Crystal & Symmetry & Theory & Result \\
\hline
tetragonal Sr$_2$BiGaO$_6$ & I4/m & DFT-r2SCAN & mean Bader charge on strontium atoms 1.63 e; mean Bader charge on bismuth atoms 2.59 e; mean Bader charge on gallium atoms 2.03 e; mean Bader charge on oxygen atoms -1.31 e \\
orthorhombic Y$_3$Cu$_4$Ge$_4$ & Immm & DFT-r2SCAN & perceptual lightness L* 70; a* coordinate in CIELAB color space 7; b* 4; C* 8 \\
tetragonal Ti$_5$Fe$_4$Zn & P4/mmm & DFT-r2SCAN & total magnetic moment per atom 0.00 μB per atom \\
orthorhombic K$_2$BeSiSe$_4$ & Fddd & r2SCAN+rVV10 & computed VBM–CBM gap 2.55 eV \\
Tc(CO)3(OH)·H2O & I-4 & r2SCAN+rVV10 shifted to the HSE06 gap & threshold energy for direct absorption of 1 per micrometer 4.21 eV; computed onset–gap separation (E$_{onset}$ − E$_{gap}$) 0.01 eV; threshold energy for direct absorption of 10 per micrometer 4.35 eV; α$_{direct}$ at λ = 589 nm 0.00 per μm; theoretical maximum power conversion efficiency of a 0.5 μm thick solar cell from direct absorption 0.0 % \\
orthorhombic TiCoRhIr & Pmmm & DFT-r2SCAN & interband part of Im ε(ω) at a photon energy of 3 eV 30; interband part of Im ε(ω) at a photon energy of 5 eV 8.0 \\
Hf6Co5Ni & Immm & DFT-r2SCAN & magnitude of the Hf spin magnetic moment with spin-orbit coupling 0.19 μ_B; magnitude of the Co spin magnetic moment with spin-orbit coupling 1.42 μ_B; magnitude of the Ni spin magnetic moment with spin-orbit coupling 0.47 μ_B; net spin magnetisation including spin-orbit coupling 3.93 μB per formula unit \\
Sr2MnNi3Ge4 & P-4m2 & DFT-r2SCAN & mean Bader charge on strontium atoms 1.36 e; mean Bader charge on manganese atoms 0.51 e; mean Bader charge on nickel atoms -0.40 e; mean Bader charge on germanium atoms -0.51 e \\
rhombohedral Sc$_8$Ge$_3$Te$_4$Se & R$\bar{3}$m & DFT-r2SCAN & DOS(E$_F$) 0.32 per eV per atom \\
Ni₂DySi₂ & I4/mmm, #139 & DFT-r2SCAN & Fermi-level DOS projected onto Dy 5d orbitals (per eV per Dy atom) 0.66; Fermi-level DOS projected onto Ni 3d orbitals (per eV per Ni atom) 0.73; Fermi-level DOS projected onto Si 3p orbitals (per eV per Si atom) 0.32 \\
orthorhombic MnGeO$_3$ & Pmma & r2SCAN+U & average Bader volume of Mn 10.5 Å3; average Bader volume of Ge 6.3 Å3; average Bader volume of O 11.5 Å3 \\
HfZr3C2 & P-3m1 & DFT-r2SCAN & mean Bader charge on hafnium atoms 0.89 e; mean Bader charge on zirconium atoms 1.19 e; mean Bader charge on carbon atoms -2.23 e \\